Simulation summary

monoclinic Hf$_2$ZrS$_6$ (C2/m, No. 12) (-1.5% biaxial strain parallel to (001)) was studied in PET-OMat-S+D3(BJ) (machine-learned potential), where its lowest ω$_{opt}$(Γ) (< 0 if imaginary) equals 56.54 cm-1.
Within PET-OMat-S (machine-learned potential), LiScSTe (Pmm2) (-3% biaxial strain in the (001) plane) is found to have a lowest ω$_{opt}$(Γ) (< 0 if imaginary) of 91.16 cm-1.
TaSiC2 (P63mc) was studied in MACE-MPA-0 (machine-learned potential), where its lowest ω$_{opt}$(Γ) (< 0 if imaginary) equals 57.47 cm-1.
rhombohedral FeNi$_2$TeO$_6$ (R3, No. 146) was studied in MACE-MPA-0 (machine-learned potential), where its lowest ω$_{opt}$(Γ) (< 0 if imaginary) equals 146.4 cm-1.
trigonal Sr$_3$Zr$_2$HfO$_9$ (P-3m1, No. 164) was studied in MACE-MPA-0 (machine-learned potential), where its lowest ω$_{opt}$(Γ) (< 0 if imaginary) equals -133.1 cm-1.
A freestanding sheet of SnO (+2% in-plane biaxial strain) was studied in SevenNet-0 (machine-learned potential), where its lowest ω$_{opt}$(Γ) (< 0 if imaginary) equals 96.29 cm-1.
trigonal Cd$_3$Zn$_3$S$_4$Se$_2$ (P3m1, No. 156) was studied in Stillinger-Weber (force field), where its lowest ω$_{opt}$(Γ) (< 0 if imaginary) equals 40.14 cm-1.
Within r2SCAN+rVV10, cubic In$_3$GaSb$_4$ (P-43m, No. 215) is found to have a lowest ω$_{opt}$(Γ) (< 0 if imaginary) of 40.40 cm-1.
Within PBE, rhombohedral MgZnO$_2$ (R3m, No. 160) (+1.6% equibiaxial strain in (0001), other strain components zero) is found to have a lowest ω$_{opt}$(Γ) (< 0 if imaginary) of 123.4 cm-1 and an average high-frequency dielectric constant of 3.896.
Within PBE, cubic Ba$_2$SnTiO$_6$ (Fm-3m, No. 225) (+2% equibiaxial strain in (001), other strain components zero) is found to have a lowest ω$_{opt}$(Γ) (< 0 if imaginary) of 102.6 cm-1, an average high-frequency dielectric constant of 5.450, a static refractive index n(0) averaged over directions of 2.334 and an optical anisotropy Δn (n$_e$ − n$_o$) of 0.000.
BaGa2ZrO6 (P4/mmm) was studied in PET-OMat-S (machine-learned potential), where its lowest ω$_{opt}$(Γ) (< 0 if imaginary) equals -284.0 cm-1.
cubic TaNiSi (F-43m, No. 216) was studied in AM05, where its lowest ω$_{opt}$(Γ) (< 0 if imaginary) equals 242.5 cm-1.
Within PBEsol, orthorhombic GeSiO$_4$ (P2$_1$2$_1$2, No. 18) (-1.2% biaxial strain parallel to (100)) is found to have a lowest ω$_{opt}$(Γ) (< 0 if imaginary) of 235.6 cm-1, an average high-frequency dielectric constant of 3.920 and a static refractive index n(0) averaged over directions of 1.980.
Within PBE+D3, tetragonal Mg$_5$ZnSe$_6$ (P4/mmm, No. 123) is found to have a lowest ω$_{opt}$(Γ) (< 0 if imaginary) of -33.65 cm-1.
WMoRuCo (Pmmm) was studied in PET-OMat-S (machine-learned potential), where its lowest ω$_{opt}$(Γ) (< 0 if imaginary) equals 90.86 cm-1.
Within MACE-MPA-0 (machine-learned potential), trigonal Cd$_5$HgTe$_6$ (P3m1, No. 156) is found to have a lowest ω$_{opt}$(Γ) (< 0 if imaginary) of 16.39 cm-1.
Within MEAM (force field), wurtzite SiC (+2% biaxial strain parallel to (11-20)) is found to have a lowest ω$_{opt}$(Γ) (< 0 if imaginary) of 271.8 cm-1.
GaAlP2 (P3m1) was studied in r2SCAN, where its lowest ω$_{opt}$(Γ) (< 0 if imaginary) equals 99.89 cm-1.
hexagonal Pd$_2$Si (under 5 GPa pressure) was studied in PBEsol, where its lowest ω$_{opt}$(Γ) (< 0 if imaginary) equals 56.62 cm-1.
Within r2SCAN, a sheet of ThTe3 is found to have a lowest ω$_{opt}$(Γ) (< 0 if imaginary) of 20.51 cm-1.
orthorhombic Na$_2$SiO$_3$ (Cmc2$_1$, No. 36) (+2% biaxial strain parallel to (010)) was studied in PBEsol, where its lowest ω$_{opt}$(Γ) (< 0 if imaginary) equals 136.4 cm-1, its average high-frequency dielectric constant equals 2.449 and its static refractive index n(0) averaged over directions equals 1.565. Experimentally, unstrained Na2SiO3 (Cmc21) has a refractive index of 1.52 (298 K, solid).
orthorhombic SnWO$_5$ (Amm2, No. 38) was studied in PET-OMat-S (machine-learned potential), where its lowest ω$_{opt}$(Γ) (< 0 if imaginary) equals 27.07 cm-1.
KCuTiN2 (P-4m2, #115) was studied in PET-MAD-S 1.6 (machine-learned potential), where its lowest ω$_{opt}$(Γ) (< 0 if imaginary) equals 73.72 cm-1.
Within PBEsol, rutile TiO2 (P42/mnm) (+1.5% shear strain between [100] and [001]) (remark: doubtful) is found to have a lowest ω$_{opt}$(Γ) (< 0 if imaginary) of 68.90 cm-1.